DFT results

transition-state theory on ωB97M-V//r2SCAN+rVV10 predicts that tetrakis(dimethylamido)zirconium adsorbed on a full inhibitor layer of bis(dimethylamino)dimethylsilane (bound by SiMe2(NMe2)2 + H* → SiC4H12N* + C2H7N; 2.1 per nm²) on amorphous SiO2 with 4.1 OH per nm² (1.45 nm² cell, gas at 10 Pa) (remark: not checked against measurements; one patch of a glass that a learned potential made; the slab has a lower form; with estimated vibrations) has a log10(θ) at adsorption-desorption equilibrium for the intact molecule, 250 °C, reactions ignored of -8.1.